Simulation summary

compound & case & theory & remark & result \\
\hline
SiH$_2$Cl$_2$* → SiHCl$_2$* + H* on Si-terminated CoSi$_2$(111) with 16.1 Si/nm² preadsorbed & slab area 1.12 × 10⁻¹⁴ cm² per cell & harmonic transition-state theory on rev-vdW-DF2 & this method missed its lab check on clean surfaces' barriers & log10 of the forward rate constant in s⁻¹ (200 °C) 6.6; log10 of the forward rate constant in s⁻¹ (300 °C) 7.6; log10 of the forward rate constant in s⁻¹ (400 °C) 8.3; log10 of the backward rate constant in s⁻¹ (300 °C, per site at unit coverages) 1.1; log10 of the reaction probability per collision from the gas (300 °C) -5.5 \\
reaction RhCp(CO)2* → RhCp(CO)* + CO* on Rh(211) & - & harmonic transition-state theory on optB88-vdW//rev-vdW-DF2 & the same calculation in rev-vdW-DF2 missed its lab check on barriers; a bond is so stretched that an adsorbate may be little more than its pieces; a lower path, on which other bonds change too, may exist; the barrier may be far too high, as the path may not begin at the reactant's lowest pose; it probably has a faster way to split & log10 of the forward rate constant in s⁻¹ (200 °C) 4.9; log10 of the forward rate constant in s⁻¹ (300 °C) 6.3; log10 of the forward rate constant in s⁻¹ (400 °C) 7.3 \\
CNH$_2$(ads) → CNH(ads) + H(ads) on the Ir(111) surface & - & harmonic transition-state theory on rev-vdW-DF2 & this method missed its lab check on barriers & log10 of the forward rate constant in s⁻¹ (200 °C) -0.6; log10 of the forward rate constant in s⁻¹ (300 °C) 1.6; log10 of the forward rate constant in s⁻¹ (400 °C) 3.2; log10 of the backward rate constant in s⁻¹ (300 °C, per site at unit coverages) 3.6 \\
the reaction C2H6* → C2H5* + H* on Al/Ni-terminated NiAl(110) & - & harmonic transition-state theory on optB88-vdW//rev-vdW-DF2 & the same calculation in rev-vdW-DF2 missed its lab check on barriers & log10 of the forward rate constant in s⁻¹ (200 °C) -2.3; log10 of the forward rate constant in s⁻¹ (300 °C) 0.1; log10 of the forward rate constant in s⁻¹ (400 °C) 1.8; log10 of the backward rate constant in s⁻¹ (300 °C, per site at unit coverages) 6.6; log10 of the reaction probability per collision from the gas (300 °C) -11.7 \\
Mo(110): cyclo[C(CHCH$_2$)CHCHCHCH]* → cyclo[C(CHCH)CHCHCHCH]* + H* & - & harmonic transition-state theory on r2SCAN+rVV10//rev-vdW-DF2 & the same calculation in rev-vdW-DF2 missed its lab check on barriers & log10 of the forward rate constant in s⁻¹ (200 °C) 6.7; log10 of the forward rate constant in s⁻¹ (300 °C) 7.8; log10 of the forward rate constant in s⁻¹ (400 °C) 8.6; log10 of the backward rate constant in s⁻¹ (300 °C, per site at unit coverages) 2.6 \\
reaction NbCp(CO)4* → Nb(CO)4* + (Cp)* on Si-terminated NbSi2(10-12) & - & harmonic transition-state theory on rev-vdW-DF2 & this method missed its lab check on barriers; the barrier may be far too high, as the path may not begin at the reactant's lowest pose & log10 of the forward rate constant in s⁻¹ (200 °C) 1.5; log10 of the forward rate constant in s⁻¹ (300 °C) 3.6; log10 of the forward rate constant in s⁻¹ (400 °C) 5.0; log10 of the reaction probability per collision from the gas (300 °C) -2.3 \\
WOF(ads) → WO(ads) + F(ads) on the W(110) surface & - & harmonic transition-state theory on optB88-vdW//rev-vdW-DF2 & the same calculation in rev-vdW-DF2 missed its lab check on barriers & log10 of the forward rate constant in s⁻¹ (200 °C) -0.6; log10 of the forward rate constant in s⁻¹ (300 °C) 1.7; log10 of the forward rate constant in s⁻¹ (400 °C) 3.4; log10 of the backward rate constant in s⁻¹ (300 °C, per site at unit coverages) 11.0 \\
the reaction Al(CH3)3Cl* → Al(CH3)3* + Cl* on Al/Rh-terminated RhAl(110) & - & harmonic transition-state theory on rev-vdW-DF2 & this method missed its lab check on barriers; a pose with a barely broken bond is lower & log10 of the forward rate constant in s⁻¹ (200 °C) 11.0; log10 of the forward rate constant in s⁻¹ (300 °C) 11.3; log10 of the forward rate constant in s⁻¹ (400 °C) 11.5 \\